{"formula": "uncovered Ge(100)-p(2×2) with buckled surface dimers", "case": "reaction Ti(NMe2)4 → Ti(NMe2)3* + NMe2* (dissociative adsorption), 1.28 nm² surface cell", "xc": "r2SCAN+rVV10", "zero-point correction to the reaction energy (from the separated reactants to the product) [eV]": 0.04}
{"formula": "LiF(100) slab", "case": "ligand transfer F* + In(CH3)3 → CH3* + InF(CH3)2, which hands CH3 to a top Li atom (originally bonded to 5 F), 1.18 nm² surface cell", "xc": "r2SCAN+rVV10", "remark": "the ligand ends on another atom", "zero-point correction to the reaction energy (from the separated reactants to the separated products) [eV]": -0.04}